Calculated properties

According to PET-OMat-S (machine-learned potential), Ga₅Al₃Sb₆As₂ [Cm, monoclinic] has a Voigt–Reuss–Hill shear modulus of 30.16 GPa, a Young's modulus (Voigt–Reuss–Hill average) of 75.08 GPa, a Voigt-Reuss-Hill Poisson ratio ν_VRH of 0.245, an estimated Vickers hardness (empirical correlation) of 4.554 GPa, a polycrystalline longitudinal elastic wave velocity vl of 4.313 km/s and a transverse wave speed cT in a polycrystalline solid of 2.507 km/s. According to MACE-MPA-0+D3(BJ) (machine-learned potential), Ga2Al4P3As3 [Pm] has a Voigt–Reuss–Hill shear modulus of 38.80 GPa, a Young's modulus (Voigt–Reuss–Hill average) of 101.7 GPa, a Voigt-Reuss-Hill Poisson ratio ν_VRH of 0.311, an estimated Vickers hardness (empirical correlation) of 5.859 GPa, a polycrystalline longitudinal elastic wave velocity vl of 6.230 km/s and a transverse wave speed cT in a polycrystalline solid of 3.262 km/s. At the PET-OMat-S (machine-learned potential) level, AuTaNbSb3 [I212121] shows a Voigt–Reuss–Hill shear modulus of 57.92 GPa, a Young's modulus (Voigt–Reuss–Hill average) of 149.6 GPa, a Voigt-Reuss-Hill Poisson ratio ν_VRH of 0.291, a polycrystalline longitudinal elastic wave velocity vl of 4.257 km/s, a transverse wave speed cT in a polycrystalline solid of 2.311 km/s and an elastic Debye temperature θD of 276.8 K. At the Stillinger-Weber (force field) level, Cd2Zn4S5Se [P3m1] shows a Voigt–Reuss–Hill shear modulus of 34.01 GPa, a Young's modulus (Voigt–Reuss–Hill average) of 89.49 GPa, an elastic modulus C11 of 132.7 GPa, an elastic modulus C12 of 57.69 GPa, an elastic modulus C13 of 53.98 GPa and an elastic modulus C33 of 131.7 GPa.